Calculated properties

- Au1 In1 Sb1 (F-43m, no. 216), Bi-for-Sb substitution, substitution level 1/8: r2SCAN unit-cell parameter a 6.733 Å, average distance from the dopant site to its 4 nearest neighbors 2.980 Å, relative change in volume per atom 0.640 %
- EuNiSi2 (Cmcm): HSE06 (remark: not the ground state) calculated electronic band gap 0.00 eV
- Hf1 S3 Se1 Sn1 (Imm2, no. 44): r2SCAN volume 24.5 Å³ per atom
- Mo1 N2 V1 (P-6m2, no. 187), (11-20) surface, film 4.2 angstroms in thickness: PBEsol+DMFT calculated electronic band gap 0.00 eV